1. Y$_4$PtGa$_{12}$ (space group Im$\bar{3}$m, #229), r2SCAN lattice parameters and atomic positions: r²SCAN + Boltzmann transport with a constant relaxation time (remark: this method missed its lab check on Hall coefficients for a constant mean free path) initial slope dρ_H/dB of the ordinary Hall resistivity at 295 K (negative if electron-like) 5.14 ×10⁻¹⁰ m³/C
2. gas-phase reaction BiH2Me → BiH + CH4: transition-state theory on PBE0-D3(BJ) (remark: not checked against measurements; the products need a change of spin) lg(k∞/s⁻¹) at T = 200 °C -2.9, lg(k∞/s⁻¹) at T = 300 °C 0.0, lg(k∞/s⁻¹) at T = 400 °C 2.0
3. gas-phase dissociative electron attachment e⁻ + ZrEtCl3 → ZrCl3⁻ + C2H5: r²SCAN-D4//ωB97X-D3(BJ) (remark: not checked against measurements; a ground state's spin is unsure) thermochemical reaction threshold ΔE(0 K) 1.36 eV
4. ZrCo2Si2 (space group I4/mmm), r2SCAN structure: HSE06 + Boltzmann transport with a constant mean free path (remark: not checked against measurements) transverse orbital magnetoresistance Δρ/ρ at Bλ = 100 T nm (averaged over three axes) 0.78 %, transverse orbital magnetoresistance Δρ/ρ at Bλ = 1000 T nm (averaged over three axes) 30 %, longitudinal orbital magnetoresistance Δρ/ρ at Bℓ = 100 T nm, averaged over three axes 0.32 %, longitudinal orbital magnetoresistance Δρ/ρ at Bℓ = 1000 T nm, averaged over three axes 11 %
5. gas-phase silylation SiHCl3 + SiHCl3 → Si2Cl6 + H2: ωB97M-V//ωB97X-D3(BJ) transmission coefficient κ (Eckart tunneling, highest TS, 100 °C) 4.2, transmission coefficient κ (Eckart tunneling, highest TS, 200 °C) 2.2, transmission coefficient κ (Eckart tunneling, highest TS, 300 °C) 1.7, transmission coefficient κ (Eckart tunneling, highest TS, 400 °C) 1.4
6. bare bixbyite In2O3(111), top In atom (originally bonded to 5 O) carrying 2 HCOO (the surface has 2 H on its O atoms), 1.78 nm² cell: r²SCAN+rVV10 (remark: a state may be metastable) atoms-in-molecules (AIM) Bader charge of In 1.98 e, total net charge on the ligands (Bader) -1.46 e, displacement of the In atom away from the surface 0.07 angstrom, length of the shortest bond between In and a surface atom 2.09 angstrom, residual coordination number of the In atom to the surface 4
7. SiO$_2$ film on the Si(110) substrate, Si atom (bonded to 4 Si at 2.33 to 2.38 Å; 2.9 Å into the Si from the interface) in a stack: HSE06 ΔSCF (remark: atoms' shifts narrowly missed their lab check; one small model of the interface; the frozen core made Si's shifts 12% too large in test molecules) ΔE$_B$(Si 2p) referenced to the average line position inside the silicon -0.01 eV
8. gas-phase reaction SeMe(hmds) → SeMe + hmds, hmds: bis(trimethylsilyl)amido: PBE0-D3(BJ) R(Se-N_LG) in the reactant, LG = leaving group 1.864 angstrom, total WMBO to the leaving ligand 0.94, relaxed force constant of the bond that breaks 297 N/m, net Bader charge on the leaving group in the reactant -0.34 e, ΔE$_{elec}$ for dissociation into unrelaxed fragments 288 kJ mol⁻¹
9. gas-phase reaction LaCl2(NEt2) → LaCl2 + NEt2: a collision-limit estimate on CCSD(T)//PBE0-D3(BJ) (remark: not checked against measurements) upper-bound log10 k(p→∞) at 200 °C, with k in s⁻¹ -21.9, upper-bound log10 k(p→∞) at 300 °C, with k in s⁻¹ -14.8, upper-bound log10 k(p→∞) at 400 °C, with k in s⁻¹ -9.8
10. freestanding (111)-oriented monoclinic HfO$_2$ (P21/c) thin film with a thickness of 5 cation layers, surface oxygen replaced by chlorine (2 Cl per O), 1 O exchanged per side per 49 Å²: r²SCAN+rVV10 (remark: not checked against measurements) avg. bond length of surface Cl (bound to 1 cation) 2.44 angstrom, Bader charge averaged over surface Cl atoms with 1 cation–Cl bond -0.67 e, ⟨d$_M$–Cl⟩ for surface μ_2-Cl 2.58 angstrom, mean QTAIM charge of surface Cl with 2 nearest-neighbour cations -0.67 e, ⟨d$_M$–O⟩ for surface μ_2-O 1.97 angstrom, mean QTAIM charge of surface O with 2 nearest-neighbour cations -1.24 e
11. gaseous Ir(allyl), name: (allyl)iridium: ωB97M-V//ωB97X-D3(BJ) Ir 5d weight in the hole orbital created by vertical ionization 82 %, Ir 6s weight in the hole orbital created by vertical ionization 13 %, r.m.s. radius of the orbital that loses an electron on vertical ionisation 1.3 angstrom
12. β-ZrF4(100) with one added ZrF4 unit, reaction Zr* + 4 F* + 2 Al(CH3)3(g) → ZrF2(CH3)2(g) + 2 AlF(CH3)2(g) at the added Zr atom (originally bonded to 6 F), 1.54 nm² cell: ωB97M-V//r²SCAN+rVV10 (remark: r2SCAN+rVV10 missed its lab check on which materials etch) overall reaction energy per removed atom 2.58 eV
13. Cl-covered Cu(110) at a coverage of 11.2 Cl atoms/nm², starting from the clean surface, 0.72 nm² surface cell: r²SCAN+rVV10 (remark: a rebuilt layer, which a real surface needn't reach; from a provisional projection) avg. ICOHP(Cu–Cu) of intact backbonds before modification (lifted surface Cu bound to 3 added Cl) -1.03 eV, mean ICOHP of unbroken backbonds to Cu after surface modification (lifted surface Cu bound to 3 of the added Cl atoms) -0.59 eV
14. gaseous PCl2(NHtBu), name: (tert-butylamino)dichlorophosphine: ωB97M-V//ωB97X-D3(BJ) (remark: the ion is at best metastable) change in cation energy upon geometry optimization from the neutral structure -0.79 eV
15. the reaction SiHCl* → SiCl* + H* on Si-terminated IrSi(011) (axes b < a < c): harmonic transition-state theory on r²SCAN+rVV10//rev-vdW-DF2 (remark: the same calculation in rev-vdW-DF2 missed its lab check on barriers; the saddle has no imaginary mode on a rigid slab) log10 of the forward rate coefficient in s⁻¹ at 200 °C 9.1, log10 of the forward rate coefficient in s⁻¹ at 300 °C 9.8, log10 of the forward rate coefficient in s⁻¹ at 400 °C 10.2, log10 of the reverse rate constant in s⁻¹ at 300 °C, per site at unit coverages 9.7
16. gas-phase reaction BMe2(NHtBu) → BMe2 + NHtBu: CCSD(T)//PBE0-D3(BJ) (remark: not checked against measurements) enthalpy of bond dissociation at 298 K 538.7 kJ mol⁻¹
17. amorphous indium gallium oxide with an atomic In:Ga ratio of 1:1, Ga atom (bonded to 6 O; 3.22 Å from the defect) at an O vacancy (charge +2; the missing O was bonded to 1 In and 2 Ga; nearest metals Ga at 1.8 Å, In at 2.3 Å, Ga at 2.7 Å, Ga at 2.8 Å and In at 3.2 Å): r2SCAN meta-GGA (remark: not checked against measurements; a learned potential made the glass; includes a lasting rearrangement of the glass; without the cell's charged background, about 0.2 eV higher per unit of positive charge; with the core hole its sign may differ) Ga 1s binding energy shift in the initial-state approximation, relative to the Ga mean in the pristine film -0.04 eV, initial-state chemical shift of the Ga 1s XPS binding energy from the same atom's defect-free value 0.05 eV
18. 4H-SiC (space group P6$_3$mc, #186), Au incorporated on the C sublattice (AuC), polytype 4H, site C_h, q = +1, N$_{def}$ = 1E20 cm^-3, carrier scattering excluded: r²SCAN + T-matrix and Boltzmann transport (remark: this method missed its lab check on dopants that give free carriers; the defect's scattering is probably a little low) phonon thermal conductivity normal to the c-axis at 300 K 80.1 W/(m K), lattice thermal conductivity along the c axis at 300 K 76.0 W/(m K)
19. Si(100)-(2×1) with one OH and one H on each dimer, all OH on the same side of the dimer row, after replacing 2.5 OH per nm² by Cl, 1.18 nm² surface cell: r²SCAN+rVV10 (remark: from a provisional projection) mean Cl-Si ICOHP for added chlorine bonded to 1 Si -6.94 eV, mean ICOBI per Cl–Si bond, added Cl with 1 Si neighbours 0.87
20. the aqueous cleavage of the Si-O bond of SiF-O at a corner of the cube Si8O12, whose other corners bear H (a cluster model of SiO2) by water, 3 further explicit waters, in pure water, associative path: LC-ωPBE-D3(BJ)/SMD//B3LYP-D4 (remark: this method missed its lab check; in ωB97M-V/SMD it lies below a neighboring minimum, so is no barrier from that side) Gibbs free energy change from the isolated reactants to the second transition state (hydrogen transfer) at 25 °C 22.0 kJ mol⁻¹
21. a regular In-O bond near the interface of amorphous HfO2 on amorphous In2O3, 1.1 Å into the amorphous In2O3 from interface 2, total charge 0, reaction: In-O + H2 → In-H + H-O: RPBE + transition-state theory with a kT/h prefactor (remark: one path at one site in one model; an end point may not be fully relaxed; not checked against measurements) log10 of the zero-point-energy-corrected forward reaction frequency in Hz (s⁻¹) at 125 °C 9.6, log10 of the zero-point-energy-corrected forward reaction frequency in Hz (s⁻¹) at 400 °C 11.2, base-10 logarithm of the reverse rate constant (s⁻¹) including zero-point energy at 125 °C 7.6, base-10 logarithm of the reverse rate constant (s⁻¹) including zero-point energy at 400 °C 10.0
22. SiHCl adsorbed on Co/Si-terminated CoSi(100): rev-vdW-DF2 (remark: this method missed its lab check) formation energy relative to SiH$_4$(g), HCl(g) and H$_2$(g) -1.80 eV
23. clean Ru(0001), RuO4 adsorbed on a full inhibitor layer of iodoethane (bound by EtI → C2H4* + I* + ½ H2; 2.5 per nm²), lateral cell area 1.57 nm², under 10 Pa of gas: transition-state theory on rev-vdW-DF2//r²SCAN+rVV10 (remark: not checked against measurements; its electronic state is in doubt; the inhibitors move aside, over an unknown barrier; with estimated vibrations) log10 θ$_{mol}$,eq (fractional, non-reactive) at 250 °C 0.0
24. alpha-GaN, Fe incorporated on the Ga sublattice (FeGa), charge q = -1, electron spin 2, symmetry ≈ Cs: r²SCAN on HSE06 geometries total net spin on iron atoms 3.54 electrons, total net spin on gallium atoms 0.09 electrons, total net spin on nitrogen atoms 0.37 electrons
25. amorphous InGaZnO_x (In/Ga/Zn molar ratio 3/2/1), O atom (bonded to 3 In and 1 Ga; 3.86 Å from the defect) at interstitial H (charge -1; as H on metal; nearest metals Ga at 1.8 Å, In at 2.0 Å, Zn at 2.4 Å, In at 2.5 Å and Ga at 2.8 Å): LAK on r²SCAN geometries (remark: such values missed their lab check; a learned potential made the glass; usually not the lowest form at this charge; includes a lasting rearrangement of the glass) C_Q (e²qQ/h) of ¹⁷O 1.75 MHz
26. alpha-quartz SiO$_2$, N interstitial defect (N$_\text{i}$), charge 0, spin 1/2, about C1 symmetry, nucleus: Si with 4 O at 1.61 Å, 3.73 Å from the atom with the most spin: r²SCAN on HSE06 geometries ∫(ρ↑ − ρ↓) dV over the atom's Voronoi cell 0.000 electrons
27. third transition state in the aqueous cleavage of the Si-O bond of SiF3-OSi(OH)3 (a cluster model of SiO2) by water (helped by NH4⁺), 3 further explicit waters, etchant at 1 mol/L, associative path; at this point: H transfer: B3LYP-D4/C-PCM Si–O_LG distance (LG: leaving group) 1.833 angstrom, imaginary-mode frequency ν$_i$ (magnitude) 331 cm⁻¹
28. InGaZnO$_4$ (amorphous, low density, 4.75 g/cm³), O atom (bonded to 1 Ga and 2 Zn; 3.59 Å from the defect) at interstitial H (charge +1; as a hydroxyl; nearest metals Zn at 2.4 Å, In at 2.5 Å, Zn at 2.8 Å, Zn at 2.9 Å and Ga at 3.2 Å): LAK on r²SCAN geometries (remark: such values missed their lab check; a learned potential made the glass; includes a lasting rearrangement of the glass) C_Q (e²qQ/h) of ¹⁷O 4.75 MHz
29. clean InP(001)-2×4 with mixed dimers, reaction AsH3(g) → AsH2* + H* (dissociative adsorption; AsH2 goes to the In atom and H to the P atom) at the two atoms of one dimer (bare In and bare P), 2.77 nm² cell: HSE06-D3(BJ)//r²SCAN+rVV10 (remark: not checked against measurements) adsorption energy before reaction (negative if bound) -0.65 eV, energy of reaction, from isolated reactants to product -1.15 eV
30. wurtzite AlN alloyed with La at 16.7% of cation sites, with La filling contiguous (0001) planes in turn, relaxed lattice, Al$_{40}$La$_8$N$_{48}$ simulation cell: DFT-LDA (remark: not checked against measurements) lattice constant a 3.201 angstrom, c-axis lattice constant 5.243 angstrom
31. the gas-phase dissociative electron attachment e⁻ + ZrOBr → ZrO + Br⁻: ωB97M-V//ωB97X-D3(BJ) (remark: not checked against measurements; a ground state's spin is unsure; spin-contaminated) thermochemical reaction threshold ΔE(0 K) 0.86 eV
32. SiGe (F-43m) with Sn on 6.25% of the Ge sites (1.5×10²¹ cm⁻³), ordered alloy, periodic array of neutral dopants, at the undoped r2SCAN lattice, no spin-orbit coupling: HSE06 on r²SCAN geometries (remark: not checked against measurements) doped-to-undoped conduction band velocity ratio at the filling level for one electron per dopant, corrected for supercell band folding 1, spectral weight of the unfolded conduction band at the level corresponding to one electron per dopant 98 %, Sn-derived fraction of the conduction band (CB) at the nominal Fermi level for one electron per impurity 3.7 %, pre-doping CB weight on the replaced atom at E$_F$ for 1 e⁻ per dopant 3.3 %